Computed values

Si0.5Ge0.5(100)-(2×1), with one H on each dimer atom versus amorphous SiO2 with 4.1 OH per nm², initial uptake of tricarbonyl(trimethylenemethane)ruthenium with no inhibitor, partial pressure of the precursor: 10 Pa by transition-state theory on ωB97M-V//r2SCAN+rVV10 (no better than guessing on published processes) (remark: r2SCAN+rVV10 missed its lab check on sticking probabilities; first steps on ideal surfaces, not a film's selectivity; one patch of a glass that a learned potential made; the reference surface relaxed to a lower form; the slab has a lower form; this approach missed its lab check on selectivity; uptake on H-terminated SiGe is rough) → log10 of the uptake rate on H-terminated SiGe over that on SiO2 (150 °C) -13.2, log10 of the uptake rate on H-terminated SiGe over that on SiO2 (250 °C) -9.5